First-principles data

- Ru3 Ti1 (space group P63/mmc, no. 194): MACE-MPA-0 (machine-learned potential) C44 59.31 GPa, Hill-averaged Poisson ratio 0.377, longitudinal acoustic velocity (polycrystalline average) 5.681 km s⁻¹, transverse wave speed cT in a polycrystalline solid 2.527 km s⁻¹, θD from elastic constants 350.5 K
- Cu2 S1 Te1 (space group Cmc21, no. 36), with the lattice vectors of Ag2TeS: r2SCAN (remark: doubtful: a control may not isolate what it is meant to, or may not be quite as described; without LO-TO splitting) highest Γ-point phonon frequency 292 cm-1
- LiHSe (space group Ama2): HSE06 theoretical min. direct gap 3.773 eV
- Ga2 In1 N3 (space group Imm2, no. 44), (100) plane strained biaxially by +2%: DD-PBE0 theoretical band gap 1.19 eV